Simulation summary

Formula & Symmetry & Case & Method & Remark & Result \\
\hline
GeSi4C4Sn & I-4 & - & PBEsol & - & c44 157.9 GPa; Poisson's ratio (Hill) 0.200; calculated Vickers hardness (empirical relation) 18.44 GPa; speed of sound (longitudinal, polycrystalline) 8.530 km s⁻¹; S-wave velocity of the polycrystalline material 5.226 km s⁻¹; Debye temperature from elastic wave velocities 729.4 K \\
orthorhombic PdAgC4N4 & No. 63 & - & rVV10 & - & D(E) averaged from about 0.4 eV below to about 0.4 eV above E_F 0.282 states/eV per atom \\
MgHgZnCdTe4 & Cm & -3% biaxial strain in the (010) plane & r2SCAN & - & softest optical mode frequency at q = 0 (negative if unstable) 22.63 cm-1 \\
tetragonal ZrNbAl & No. 139 & - & r²SCAN+SOC & - & D(E) averaged from about 0.4 eV below to about 0.4 eV above E_F 0.786 states/eV per atom \\
monoclinic CaSe2 & No. 15 & - & mBJ & - & computed E_g 0.89 eV \\
rhombohedral ZrSi3C4 & No. 160 & - & GFN1-xTB (tight binding) & - & conduction-band effective mass 4.24 mₑ \\
tetragonal CsKH2I4 & No. 97 & - & M11-L & doubtful & direction-averaged hole mass m_h (harmonic mean) 1.188 mₑ \\
monoclinic InGa2Al3As4Sb2 & No. 8 & - & PBEsol & - & cell volume per atom 25.6 Å³/atom \\
hexagonal molybdenum(VI) sulfide & No. 173 & - & DD-RSH-CAM & - & computed E_g 0.72 eV \\
trigonal Al2PAs & No. 156 & in the unit cell of Ga2PAs & PBEsol & - & softest optical mode frequency at q = 0 (negative if unstable) 46.19 cm-1 \\
trigonal PbGe2 & No. 164 & - & PBEsol & - & c33 83.45 GPa; c44 20.59 GPa; Poisson's ratio (Hill) 0.291; speed of sound (longitudinal, polycrystalline) 3.369 km s⁻¹; S-wave velocity of the polycrystalline material 1.830 km s⁻¹; Debye temperature from elastic wave velocities 198.8 K \\
rhombohedral Cd5SSe3Te & No. 160 & - & LDA & - & D(E) averaged from about 0.2 eV below to about 0.2 eV above E_F 0.203 states/eV per atom \\